First-principles data

Q: What does r²SCAN+rVV10 give for Li$_{4}$I$_{2}$Te$_{2}$O$_{6}$ (space group P2$_{1}$/c)?
A: The magnetic moment is 0.00 μB/atom.

Task: estimate the r2SCAN result for Pd$_{2}$Mg$_{2}$Sr (space group P4/nmm).
Answer: magnetic moment 0.00 μB/atom

Q: What does r2SCAN give for BeSr$_{2}$O$_{3}$ (space group C2/m)?
A: The magnetic moment is 0.00 μB/atom.

Task: estimate the r²SCAN+rVV10 result for PdScP (space group F$\bar{4}$3m).
Answer: magnetic moment 0.00 μB/atom

Q: What does r²SCAN+rVV10 give for MoCuCsS$_{4}$ (space group I$\bar{4}$)?
A: The magnetic moment is 0.00 μB/atom.

Q: What does r²SCAN+rVV10 give for SnCl2 (space group Fm-3m)?
A: The magnetic moment is 0.00 μB/atom.

Task: estimate the r2SCAN result for Cu$_{2}$Li$_{3}$P$_{2}$ (space group P$\bar{4}$m2).
Answer: magnetic moment 0.00 μB/atom

Task: estimate the r²SCAN+D4 result for SiNF (space group Pca21).
Answer: magnetic moment 0.00 μB/atom

Task: estimate the PBE result for D022 Al$_{3}$V.
Answer: magnetic moment 0.00 μB/atom

Q: What does rev-vdW-DF2 give for NaH2S(SeH) (space group Pmc21)?
A: The magnetic moment is 0.00 μB/atom.

Q: What does r²SCAN+rVV10 give for BiBaRa (space group P4/nmm)?
A: The magnetic moment is 0.00 μB/atom.

Task: estimate the r²SCAN+rVV10 result for Hf2Pd (space group I4/mmm).
Answer: magnetic moment 0.00 μB/atom

Q: What does PBEsol give for InNi$_{2}$CuS$_{4}$ (space group I$\bar{4}$2m)?
A: The magnetic moment is 0.00 μB/atom.

Q: What does r²SCAN+rVV10 give for RhNaCs$_{2}$Cl$_{6}$ (space group Fm$\bar{3}$m)?
A: The magnetic moment is 0.00 μB/atom.

Q: What does r2SCAN give for PbGe$_{2}$O$_{5}$ (space group C2/c)?
A: The magnetic moment is 0.00 μB/atom.

Task: estimate the r2SCAN result for RhLa$_{2}$O$_{2}$ (space group I4/mmm) (remark: the magnetic order is undecided).
Answer: magnetic moment 0.02 μB/atom

Task: estimate the r2SCAN result for ordered Hf$_{0.75}$Ti$_{0.25}$O$_{2}$ (space group Fmm2).
Answer: magnetic moment 0.00 μB/atom

Task: estimate the rev-vdW-DF2 result for As2O (space group Pmn21).
Answer: magnetic moment 0.00 μB/atom

Q: What does r²SCAN+rVV10 give for Mg2BiI (space group R-3m)?
A: The magnetic moment is 0.00 μB/atom.

Q: What does r2SCAN give for AgRa2O3 (space group C2/m)?
A: The magnetic moment is 0.00 μB/atom.

Task: estimate the PBEsol result for SrPdO2 (space group P4/mmm).
Answer: magnetic moment 0.00 μB/atom

Q: What does r2SCAN give for FePTe (space group P2$_{1}$/c)?
A: The magnetic moment is 0.00 μB/atom.

Task: estimate the r2SCAN result for In$_{4}$SrLi (space group Cmcm).
Answer: magnetic moment 0.00 μB/atom

Task: estimate the r²SCAN+rVV10 result for ordered SnBr$_{1.75}$Cl$_{0.25}$ (space group Pm).
Answer: magnetic moment 0.00 μB/atom